Fr₂RbLuF₆ in Fm3̄m, O substitutional on F (O_F), substituted fraction x = 1/18; BEEF-vdW; total spin magnetic moment of the cell 1.002 μB; maximum local spin moment 0.722 μB
SrCaSi in F4̄3m, neutral Sr monovacancy (V_Sr), 24-atom simulation cell; DFT-r2SCAN; total spin magnetic moment of the cell 2 μB; maximum local spin moment 0.111 μB
KVCl₆ in F4̄3m, neutral Cl monovacancy (v_Cl), 32-atom simulation cell; DFT-PBEsol; total spin magnetic moment of the cell 1 μB; maximum local spin moment 0.359 μB
Ga₃Se₂S in P3m1, Bi substitutional on S (Bi_S) (site 2 of 2), substituted fraction x = 1/6; DD-RSH-CAM (remark: doubtful); total spin magnetic moment of the cell 1 μB
GaAl6P2As5 in R3m, neutral As vacancy (site 3 of 5), 42-atom cell; DFT-r2SCAN; total spin magnetic moment of the cell 1 μB; maximum local spin moment 0.086 μB
strontium stannate in Imma, W substitutional on Sn (W_Sn), substituted fraction x = 1/6; DFT-PBEsol (remark: doubtful: the moment doesn't fit the electron count, so bands are partly filled on this k-mesh); total spin magnetic moment of the cell 0.676 μB; maximum local spin moment 0.290 μB
MnAlSi in Pnma, neutral Si monovacancy (V_Si), 24-atom simulation cell; DFT-PBEsol; total spin magnetic moment of the cell 3.999 μB; maximum local spin moment 0.849 μB
KNaNbOF₅ in P4/nmm, neutral Na monovacancy (V_Na), 36-atom simulation cell; BLYP; total spin magnetic moment of the cell 1 μB; maximum local spin moment 0.274 μB
Ca₆SnO₈ in Fm3̄m, Ga substitutional on Sn (Ga_Sn), substituted fraction x = 1/4; SCAN+rVV10; total spin magnetic moment of the cell 1 μB; maximum local spin moment 0.128 μB
Mn₃Rh₂Se₈ in C2/m, Mo substitutional on Mn (Mo_Mn) (site 1 of 2), substituted fraction x = 1/6; DFT-HSE06 (remark: not the ground state); total spin magnetic moment of the cell 21 μB; maximum local spin moment 4.566 μB
ordered Cd₀.₇₅Zn₀.₂₅O in Pmn2₁, P substitutional on O (P_O) (site 2 of 3), substituted fraction x = 1/16; MS-PBEl; total spin magnetic moment of the cell 1.073 μB; maximum local spin moment 0.275 μB
YCu2BiO2Se2 in P4mm, Ti substituting for Y, 1 in 4; PBEsol+SOC (remark: doubtful: the moment doesn't fit the electron count, so bands are partly filled on this k-mesh); total spin magnetic moment of the cell 0.842 μB; maximum local spin moment 0.668 μB; maximum absolute site-resolved orbital moment m_orb 0.003 μB
CrAuF6 in R-3, neutral F interstitial, 32-atom cell; DFT-PBEsol; total spin magnetic moment of the cell 5 μB; maximum local spin moment 1.899 μB
MgInAlTe₄ in I4̄, Hf substitutional on In (Hf_In), substituted fraction x = 1/5; LAK; total spin magnetic moment of the cell 1 μB; maximum local spin moment 0.597 μB
WMoSe4 in P-6m2, Ga substituting for W, 1 in 4; DFT-r2SCAN (remark: doubtful); total spin magnetic moment of the cell 0.192 μB; maximum local spin moment 0.021 μB
V₂CdBr₆, neutral Br monovacancy (v_Br) (next to 3 V) in a sheet, 27-atom simulation cell; DFT-PBEsol (remark: not the ground state); total spin magnetic moment of the cell 19 μB; maximum local spin moment 2.728 μB
MgIn2Se4 in P-42m, Sb substituting for Se, 1 in 16; DFT-PBEsol; total spin magnetic moment of the cell 1 μB; maximum local spin moment 0.334 μB
FePS in P2₁/c, Si substitutional on P (Si_P), 12.5% Si-doped; DFT (LDA) (remark: doubtful: the moment doesn't fit the electron count, so bands are partly filled on this k-mesh); total spin magnetic moment of the cell 0.848 μB; maximum local spin moment 0.360 μB
B-vanadium pentoxide, N substitutional on O (N_O) (site 1 of 3), 3.33% N-doped; DFT-r2SCAN; total spin magnetic moment of the cell 1 μB; maximum local spin moment 0.689 μB
CuWO₃F₂ in P2₁/m, Fe substitutional on Cu (Fe_Cu), substituted fraction x = 1/4; DFT-PBEsol; total spin magnetic moment of the cell 7 μB; maximum local spin moment 3.838 μB
rock-salt lead telluride in Fm3̄m, Re substitutional on Pb (Re_Pb), 12.5% Re-doped; TASK; total spin magnetic moment of the cell 0.934 μB; maximum local spin moment 0.900 μB
K₃PdH₅ in P4/mbm, Sr substitutional on K (Sr_K) (10-fold site), substituted fraction x = 1/12; DFT-r2SCAN (remark: doubtful: the moment doesn't fit the electron count, so bands are partly filled on this k-mesh); total spin magnetic moment of the cell 0.591 μB; maximum local spin moment 0.026 μB
W₂MoSe₂Te₄ in P6̄m2, neutral Se antisite on the Mo site (Se_Mo), 36-atom simulation cell; LAK (remark: doubtful); total spin magnetic moment of the cell 0.319 μB; maximum local spin moment 0.646 μB
Ba2LaRuO6 in P-1, neutral Ba interstitial, 30-atom cell; HISS (remark: not the ground state); total spin magnetic moment of the cell 7 μB